Computed values

We ran r²SCAN on Cd2Zn2TeSe3 in C2, monoclinic and found that its magnetic moment per atom is 0.00 μB per atom.

When K3Mo2Br9 in P6_3/m, hexagonal is calculated with r2SCAN+U+rVV10, the density is 3.90 g cm⁻³ and the ΔE vs. competing phases is -5 meV per atom.

We ran r²SCAN on delafossite CoPdO2 in R-3m and found that its width of the energy window where the principal components of Re ε differ in sign is 0.53 eV, its CIE 1976 a,b chroma is 3, its a* (+ red, − green) is 2, its CIE 1976 colour parameter b* is -1, its ratio of the two largest principal plasma energies (smaller/larger) is 1 and its luminous transmittance in daylight (10 nm film) is 38 %.

When Cu2MnSiS4 in I-4, tetragonal is calculated with r²SCAN (remark: without LO-TO splitting), the ω_max(Γ) is 488 1/cm.

We ran r²SCAN on Mo3Ni2N in P4_132, cubic and found that its magnetic moment per atom is 0.00 μB per atom.

When Ca3PdSi3 in Cmcm, orthorhombic is calculated with isotropic Eliashberg theory in r2SCAN, the r2SCAN superconducting transition temperature from isotropic Eliashberg theory including any spin-orbit correction is 0.6 K.

When Sb5Se5S2 in C2/m is calculated with Meep, on r2SCAN+rVV10, the 248 nm extinction ratio as a wire-grid polarizer is 22.8 dB and the transmittance of the wire-grid polariser at a wavelength of 248 nm is 47 %.

We ran r²SCAN on Zr3GeO8 in I-42m and found that its density is 5.97 g cm⁻³, its ΔE vs. competing phases is 2 meV per atom and its cohesive energy of the solid is 6.91 eV atom⁻¹.

When α-Na2MoO4 is calculated with r²SCAN, the shear elastic modulus is 33 GPa and the modulus of elasticity in tension is 85 GPa.

We ran r2SCAN+rVV10 on the Ca2Er3Te6(001) surface in C2/m, monoclinic and found that its specific surface energy is 0.70 J/m^2.

We ran r²SCAN on CsRb2Ho(PO4)2 in P-3m1, trigonal and found that its ion-clamped dielectric constant is 2.73, its lowest optical phonon frequency at Γ is 38 1/cm and its highest optical phonon frequency for q → 0 including the nonanalytic term is 1152 1/cm.

We ran Boltzmann equation in r2SCAN on Cu2CdGeSe3S in Cm, monoclinic and found that its relative coherence contribution to the lattice thermal conductivity at room temperature (BTE, r2SCAN) is 2.61 %, its lattice thermal conductivity anisotropy ratio κ_max/κ_min at room temperature (BTE, r2SCAN) is 1.23, its κ_lat along the lowest-conductivity axis (T = 300 K, BTE, r²SCAN) is 3.60 W/mK, its mean ratio of phonon line width to phonon frequency at room temperature (DFT-BTE, r2SCAN) is 3.62 % and its isotropic average of the lattice thermal conductivity tensor at room temperature (Boltzmann transport, r2SCAN meta-GGA) is 3.98 W/mK.